Computed values

[GGA-PBEsol] orthorhombic TaWSi4 [Cmmm], (010)-oriented surface, 12.0 Å slab: surface energy σ = 2.48 J m-2
[GGA-PBEsol] monoclinic Mg4ZnO5 [C2/m], (100)-oriented surface, 17.2 Å slab: surface energy σ = 3.13 J m-2
[PET-MAD-S 1.6 (machine-learned potential)] Pt2Si3 [P63/mmc], (0001) surface, 18.2 Å film: surface energy σ = 1.16 J m-2
[PET-OMat-S (machine-learned potential)] Ge4S3Se5 [C2], (100) surface, 10.2 Å film: surface energy σ = 0.28 J m-2
[GGA-PBE] NiAg [Pm-3m], (110) surface, 12.7 Å film (remark: doubtful: it includes the strain energy of another functional's geometry): surface energy σ = 1.24 J m-2
[GGA-PBEsol] PtInSn [Pmmn], (010) surface, 4.5 Å film: surface energy σ = 0.89 J m-2
[r2SCAN meta-GGA] rhombohedral Si2CGe [R3m], (11-20)-oriented surface, 8.5 Å slab (remark: doubtful: it includes the strain energy of another functional's geometry): surface energy σ = 0.50 J m-2
[DFT-LDA] hexagonal TaSi2, (0001)-oriented surface, 11.0 Å slab (remark: doubtful: it includes the strain energy of another functional's geometry): surface energy σ = 2.84 J m-2
[GGA-PBE] monoclinic Zr4CN3 [C2/m], (010)-oriented surface, 4.9 Å slab (remark: doubtful: it includes the strain energy of another functional's geometry): surface energy σ = 3.00 J m-2
[rigid-ion Morse (force field)] body-centered tetragonal ZnO, (100)-oriented surface, 5.5 Å slab: surface energy σ = 0.94 J m-2
[GGA-PBE] wurtzite CuH, (10-10)-oriented surface, 12.2 Å slab (remark: doubtful: it includes the strain energy of another functional's geometry): surface energy σ = 0.61 J m-2
[r2SCAN meta-GGA] monoclinic NbVO5 [Cm], (010)-oriented surface, 7.4 Å slab: surface energy σ = 0.52 J m-2